Simulation summary

formula & symmetry & system & functional & shortest O-Ru distance [Å] \\
\hline
ruthenium & P6_3/mmc & Si-O pair (Si on Ru's site and interstitial O), 96-site supercell, 2.94 Å apart, sharing 3 host neighbours, O beside 4 Ru & r2SCAN meta-GGA & 1.86 \\